DFT results

crystal & system & functional & remark & harmonic vibrational frequency [1/cm] \\
\hline
OH-terminated α-cristobalite SiO$_{2}$(101) with 4.9 single Si-OH groups per nm² & band of the scissor of NH2 bonded to N (one mode per cell) at the reacting site after the step O-MoCl4* + N2H4 → O-MoCl3(NHNH2)* + HCl (earlier: MoCl5 binds at O-H and loses Cl as HCl), computational cell 1.6 nm² in area & r2SCAN+rVV10 & such values missed their lab check in r2SCAN+rVV10; the product may have lower forms & 1649 \\